With r2SCAN meta-GGA, we obtain for Ba$_2$Cu$_3$Zn [Fmmm, No. 69] an ε$_2$ at 0.5 eV excluding the intraband (Drude) term of 30, an ε$_2$ at 0.75 eV excluding the intraband (Drude) term of 27, an ε$_2$ at 1 eV excluding the intraband (Drude) term of 29, an ε$_2$ at 1.25 eV excluding the intraband (Drude) term of 25, an ε$_2$ at 1.5 eV excluding the intraband (Drude) term of 21 and an ε$_2$ at 2 eV excluding the intraband (Drude) term of 12.
Calculations on V2O2(OH)3 [Cm] with r2SCAN+U+rVV10 yield a nearest-neighbour O–H distance of 0.99 Å and a nearest-neighbour V–O distance of 1.68 Å.
With r2SCAN meta-GGA, we obtain for Na$_2$BeB$_2$O$_5$ [C2/c, No. 15] a modulus of rigidity (G) of 33.8 GPa, a Young modulus of 86.1 GPa, a Poisson ratio of 0.27, a volumetric mass density of 2.53 g cm⁻³, a B of 46.7 GPa and an elastic anisotropy (universal index) of 4.1.
With r2SCAN+rVV10, we obtain for SrRuB [P4/nmm, No. 129] an orbital-resolved DOS at E$_F$ for Sr 4d (eV⁻¹ per Sr atom) of 0.61, an orbital-resolved DOS at E$_F$ for Ru 4d (eV⁻¹ per Ru atom) of 0.69 and an orbital-resolved DOS at E$_F$ for B 2p (eV⁻¹ per B atom) of 0.19.
With r2SCAN meta-GGA, we obtain for Sr$_2$Pt$_4$Zn$_3$Sb [P$\bar{4}$m2, No. 115] an ε$_2$ at 0.5 eV excluding the intraband (Drude) term of 62, an ε$_2$ at 0.75 eV excluding the intraband (Drude) term of 54, an ε$_2$ at 1 eV excluding the intraband (Drude) term of 29, an ε$_2$ at 1.25 eV excluding the intraband (Drude) term of 26, an ε$_2$ at 1.5 eV excluding the intraband (Drude) term of 29 and an ε$_2$ at 2 eV excluding the intraband (Drude) term of 16.
Calculations on MgZr3Ir4 [R-3m] with r2SCAN meta-GGA yield a V$_{zz}$ at the Mg nucleus of 0.24 ×10²¹ V/m², a η$_Q$(Mg) of 0.00, a Mg NQCC (absolute value) of 1.16 MHz and a highest NQR transition frequency for Mg of 0.347 MHz.
Calculations on ordered Sr$_{0.5}$Ca$_{1.5}$Pd [C2/m, No. 12] with r2SCAN+rVV10 yield a ħω_p of 2.82 eV, an rms electron group velocity at E$_F$ of 4.51 ×10⁵ m/s, a figure of merit ρ$_{0λ}$ of 29.8 ×10⁻¹⁶ Ω m², a ħω_p,min of 2.67 eV, a Drude plasma energy (maximum over directions) of 3.08 eV and a ρ × λ (best axis) of 26.5 ×10⁻¹⁶ Ω m².
Calculations on FePO$_4$ [P2$_1$/c, No. 14] with r2SCAN+U yield a hole eff. mass (3° from bc-plane normal) of 8.8 mₑ, a hole effective mass along the b axis of 13 mₑ and a m$_h$ at 3° to [001] of 32 mₑ.
With r2SCAN meta-GGA, we obtain for SrPt$_2$ZnGa$_2$ [P$\bar{3}$m1, No. 164] a nearest-neighbour Pt–Ga distance of 2.50 Å, a nearest-neighbour Pt–Zn distance of 2.80 Å and a nearest-neighbour Sr–Ga distance of 3.35 Å.
Calculations on Fe$_2$NiCuN [P4/mmm, No. 123] with r2SCAN meta-GGA yield an average QTAIM charge of Fe of 0.71 e, an average QTAIM charge of Ni of 0.25 e, an average QTAIM charge of Cu of -0.21 e and an average QTAIM charge of N of -1.46 e.
With r2SCAN+rVV10, we obtain for RbZnPuSe$_3$ [Cmcm, No. 63] a net magnetization of 0.83 μB per atom.
Calculations on C$_{12}$H$_9$GdN$_2$O$_8$ [Cc, No. 9] with r2SCAN+rVV10 yield an incompressibility of 26 GPa.
Calculations on La$_2$VIr$_3$Ge$_4$ [P$\bar{4}$m2, No. 115] with r2SCAN meta-GGA yield a d ln μ/d ln V of the magnetic moment μ of 0.82 and a B of 141 GPa.
With HSE06 hybrid DFT, we obtain for Tb$_4$OsCl$_4$ [C2/c, No. 15] (remark: 4f levels left out) a calculated VBM–CBM gap of 1.21 eV.
Calculations on Y$_2$RuAu [P4/mmm, No. 123] with r2SCAN meta-GGA yield an incompressibility of 104 GPa.
Calculations on La$_6$Au$_2$ON [P2$_1$/c, No. 14] with r2SCAN+rVV10 yield a single-crystal elastic constant C44 of 34.0 GPa, a single-crystal elastic constant C55 of 21.4 GPa, a single-crystal elastic constant C66 of 28.1 GPa, a single-crystal elastic constant C15 of -0.4 GPa, a single-crystal elastic constant C25 of 1.0 GPa and a single-crystal elastic constant C35 of 1.0 GPa.
Calculations on InV2O5 [Cmcm] with HSE06 hybrid DFT yield a maximum absolute local magnetic moment on V (atomic-sphere integration) of 1.16 μ_B.
With r2SCAN meta-GGA, we obtain for CsAl$_3$P$_6$O$_{20}$ [Aea2, No. 41] a calculated volume deformation potential of the minimum direct band gap of -3.34 eV and a B of 64.2 GPa.
Calculations on Y$_3$BiSe$_6$ [P2$_1$/m, No. 11] with r2SCAN+rVV10 yield an effective mass of electrons along the crystallographic b axis of 0.45 mₑ, an electron effective mass along the c axis of 2.3 mₑ and an electron effective mass perpendicular to the bc plane of 21 mₑ.
Calculations on HfPd5Zn4 [P4/mmm] with r2SCAN meta-GGA yield a DOS(E$_F$) of 0.41 per eV per atom.
With r2SCAN meta-GGA, we obtain for CdBeSe$_2$ [Cm, No. 8] a nearest-neighbour Be–Se distance of 2.22 Å and a nearest-neighbour Cd–Se distance of 2.62 Å.
Calculations on HfZrTiNb [P4mm, No. 99] with r2SCAN meta-GGA yield an ε$_2$ at 3 eV excluding the intraband (Drude) term of 16 and an ε$_2$ at 5 eV excluding the intraband (Drude) term of 9.0.
Calculations on NiCu6Au12 [R-3] with r2SCAN meta-GGA yield a formation enthalpy of 0.00 eV atom⁻¹.
With r2SCAN meta-GGA, we obtain for ScAgAu$_2$Zn$_2$ [P$\bar{3}$m1, No. 164] an average QTAIM charge of Sc of 1.68 e, an average QTAIM charge of Ag of -0.14 e, an average QTAIM charge of Au of -1.10 e and an average QTAIM charge of Zn of 0.33 e.
Calculations on NaAg$_2$PO$_4$ [I$\bar{4}$2m, No. 121] with HSE06 hybrid DFT yield a calculated VBM–CBM gap of 1.90 eV.
With r2SCAN+rVV10, we obtain for Rb$_2$NiPt$_2$S$_4$ [Fmmm, No. 69] a formation enthalpy of -0.85 eV atom⁻¹.
Calculations on ZnSeO$_4$ [I$\bar{4}$, No. 82] with r2SCAN meta-GGA yield an incompressibility of 18 GPa.
Calculations on CsRb$_2$NpBr$_6$ [P2$_1$/c, No. 14] with r2SCAN+U yield an average QTAIM charge of Cs of 0.86 e, an average QTAIM charge of Rb of 0.87 e, an average QTAIM charge of Np of 2.00 e and an average QTAIM charge of Br of -0.77 e.
With r2SCAN meta-GGA, we obtain for NiAgAs$_2$ [P$\bar{3}$m1, No. 164] a reflectivity at 450 nm of 55 %, a reflectivity at 550 nm of 62 %, a reflectivity at 633 nm of 63 % and a reflectivity at 650 nm of 63 %.
With r2SCAN+rVV10, we obtain for C$_{12}$H$_{12}$O$_3$SeW [P$\bar{1}$, No. 2] a ⟨V$_{Bader}$⟩(W) of 13.8 Å^3, a ⟨V$_{Bader}$⟩(H) of 6.4 Å^3, a ⟨V$_{Bader}$⟩(C) of 10.6 Å^3, a ⟨V$_{Bader}$⟩(O) of 19.7 Å^3 and a ⟨V$_{Bader}$⟩(Se) of 31.0 Å^3.
Calculations on Sr2PdGa4Ge3 [P-4m2] with r2SCAN meta-GGA yield a V$_{zz}$ at the Sr nucleus of -2.13 ×10²¹ V/m², a η$_Q$(Sr) of 0.86, a Sr NQCC (absolute value) of 15.7 MHz, a highest NQR transition frequency for Sr of 2.45 MHz, a V$_{zz}$ at the Pd nucleus of -5.18 ×10²¹ V/m² and a η$_Q$(Pd) of 0.00.
Calculations on CoRu4Al5 [P4/mmm] with r2SCAN meta-GGA yield an orbital-resolved DOS at E$_F$ for Co 3d (eV⁻¹ per Co atom) of 0.66, an orbital-resolved DOS at E$_F$ for Ru 4d (eV⁻¹ per Ru atom) of 1.30 and an orbital-resolved DOS at E$_F$ for Al 3p (eV⁻¹ per Al atom) of 0.15.